First-principles data

DFT-r2SCAN predicts that an O atom (bonded to 1 In, 1 Ga and 1 Zn; 2.76 Å from the defect) at interstitial H (charge +1; as a hydroxyl; nearest metals Zn at 2.5 Å, Zn at 2.6 Å, In at 2.7 Å, In at 2.8 Å and Ga at 2.9 Å) in amorphous In-Ga-Zn oxide (In:Ga:Zn = 1:1:2) (remark: not checked against measurements; a learned potential made the glass; includes a lasting rearrangement of the glass; without the cell's charged background, about 0.2 eV higher per unit of positive charge; with the core hole its sign may differ) has an O 1s BE shift (initial state only) vs. mean O BE of the defect-free film of 0.40 eV and an initial-state oxygen 1s core-electron binding energy minus that of the same atom without the defect of 0.04 eV. HISS gives a Si dangling bond (backed by three Si) with added F near the interface of SiO2 on Si(001) (model 3) (in the silicon, 0.9 Å away from interface 2) (remark: one site in one model; shallow levels aren't counted; a lower structure may be missing) a Fermi-level-independent charge state within the band gap of Si of 0.00 e. RPBE gives atomic S adsorbed on bare C54-TiSi2(001) (coverage of 0.64 × 10¹⁴ cm⁻²) (remark: not checked against measurements; the thin slab distorts; the surface is metastable, as it has a lower form) an adsorption energy E_ads (negative = exothermic) of -4.87 eV. CCSD(T)//ωB97X-D3(BJ) predicts that the gas-phase dissociative electron attachment e⁻ + InCl(NMe2) → In(NMe2) + Cl⁻ (remark: not checked against measurements) has a minimum energy thermochemically required for the reaction at 0 K of -1.21 eV. DD-PBE0 on r2SCAN geometries gives cobalt interstitial in hydrogenated silicon nitride glass (SiN:H), 20 at.% hydrogen (defect charge +1, ensemble average over cells) (remark: not checked against measurements; the glass is a bond-switching model) an effective migration barrier over 10 Å, measured from the lowest site of 1.44 eV. r2SCAN + defect scattering theory gives Ni on Al's site in Al3Zr (space group I4/mmm) (the 4c Al site, D023 structure) (remark: not checked against measurements; may not be converged with the cell's size) an isotropic average of the dilute-limit defect resistivity per at.% of 13.7 μΩ cm per at.%, a dρ_0,a/dc (c → 0) of 9.53 μΩ cm per at.% and a Δρ0,c per at.% in the dilute limit of 22.2 μΩ cm per at.%. r2SCAN with HSE06 band edges predicts that a boron interstitial defect (B_i) in 4H-carborundum (space group P63mc, No. 186) (remark: a lower state may be missing) has a zero-phonon line for electron capture in charge state +2 of 1.58 eV, a lattice relaxation energy for electron capture by the +2 charge state of 0.50 eV, an average vibrational quantum for electron capture by a centre of charge +2 of 70 meV, a lower limit of the Huang-Rhys parameter for electron capture at q = +2 of 7.1, a classical energy barrier to non-radiative electron capture by the defect in charge state +2 of 0.60 eV and an emission bandwidth at 300 K for electron capture by a center of charge +2 of 0.47 eV. scalar-relativistic r2SCAN predicts that a free pair of neutral zirconium and platinum atoms (lowest electronic state found, unrestricted calculation) has a ⟨S**2⟩ at r = 0.8 Å of 2.05, a ⟨S**2⟩ at r = 0.9 Å of 2.03, a ⟨S**2⟩ at r = 1 Å of 2.02, a ⟨S**2⟩ at r = 1.1 Å of 2.02, a ⟨S**2⟩ at r = 1.2 Å of 2.02 and a ⟨S**2⟩ at r = 1.3 Å of 2.01.